Simulation summary

LDA+SOC predicts that PdIn intermetallic (Pm-3m, No. 221) ([111] axis strained uniaxially by +0.75%) has a softest optical mode frequency at q = 0 (negative if unstable) of 143.1 1/cm.
HSE12 predicts that barium nickel phosphide (BaNi<sub>2</sub>P<sub>2</sub>) (I4/mmm, No. 139) ((001) plane strained biaxially by +1.2%) has a softest optical mode frequency at q = 0 (negative if unstable) of -75.57 1/cm.
PBEsol predicts that NbNiPt<sub>2</sub> intermetallic (Pmmn, No. 59) has a softest optical mode frequency at q = 0 (negative if unstable) of 90.83 1/cm, an electron-phonon mass enhancement parameter λ of 0.233 and an electronic mean free path ℓ at 300 K of 9.842 nm.
r²SCAN+D4 gives BC<sub>4</sub>CuN<sub>4</sub> (P-43m, No. 215) ((001) plane strained biaxially by -0.8%) a softest optical mode frequency at q = 0 (negative if unstable) of 76.28 1/cm, an average high-frequency dielectric constant of 3.144, an orientationally averaged refractive index in the long-wavelength limit of 1.773 and an optical anisotropy Δn (n<sub>e</sub> − n<sub>o</sub>) of 0.016.
spline MEAM (force field) predicts that hexagonal diamond Si ((11-20) plane strained biaxially by +2%) has a softest optical mode frequency at q = 0 (negative if unstable) of 146.3 1/cm.
PBEsol predicts that ordered Cd<sub>0.6</sub>Mg<sub>0.4</sub>Se<sub>0.2</sub>Te<sub>0.8</sub> (R3m, No. 160) has a softest optical mode frequency at q = 0 (negative if unstable) of 19.80 1/cm.
r2SCAN predicts that magnesium hafnium nitride (MgHfN<sub>2</sub>) (R-3m, No. 166) (under an applied pressure of 5 GPa) has a softest optical mode frequency at q = 0 (negative if unstable) of 174.1 1/cm.
PBEsol predicts that Cd<sub>5</sub>OTe<sub>4</sub> (I-4m2, No. 119) has a softest optical mode frequency at q = 0 (negative if unstable) of 20.45 1/cm.
PBEsol predicts that gold aluminum tin sulfide (AuAlSnS<sub>4</sub>) (I-4, No. 82) has a softest optical mode frequency at q = 0 (negative if unstable) of 23.81 1/cm.
MACE-MPA-0 (machine-learned potential) gives ordered CuTlS<sub>0.5</sub>Te<sub>1.5</sub> (C2, No. 5) a softest optical mode frequency at q = 0 (negative if unstable) of 37.09 1/cm.
r2SCAN predicts that Pb<sub>2</sub>Se<sub>2</sub>SnTe (P-3m1, No. 164) ((10-10) plane strained biaxially by +4.5%) has a softest optical mode frequency at q = 0 (negative if unstable) of -74.00 1/cm.
MACE-MPA-0 (machine-learned potential) gives rubidium lithium magnesium oxide (RbLiMgO<sub>2</sub>) (C2/m, No. 12) a softest optical mode frequency at q = 0 (negative if unstable) of 38.91 1/cm.